Computed values

La2Sb (I4/mmm), (100) surface, 4.6 Å film
functional: r²SCAN
surface energy per unit area: 0.85 J/m2

Cs2PaF7(001) surface (C2/c), film thickness 3.5 Å
functional: r²SCAN
surface energy per unit area: 0.19 J/m2

La2Ni2Ga(010) surface (C2/c), film thickness 11.0 Å
functional: HSE12
remark: doubtful: it includes the strain energy of another functional's geometry
surface energy per unit area: 1.14 J/m2

YNi2B2C (I4/mmm), (100) surface, 3.5 Å film
functional: LDA
remark: doubtful: it includes the strain energy of another functional's geometry
surface energy per unit area: 2.52 J/m2

Rh2NiSn (Fm-3m), (110) surface, 6.5 Å film
functional: PBEsol
surface energy per unit area: 1.71 J/m2

Rb2TeO2F4(110) surface (C2/m), film thickness 15.6 Å
functional: r²SCAN+D4
surface energy per unit area: 0.27 J/m2

ScFeSi(100) surface (P4/nmm), film thickness 7.8 Å
functional: PET-OMat-S (machine-learned potential)
surface energy per unit area: 1.94 J/m2

MgAg5Ga6 (C2/m), (010) surface, 4.4 Å film
functional: LDA
remark: doubtful: it includes the strain energy of another functional's geometry
surface energy per unit area: 1.11 J/m2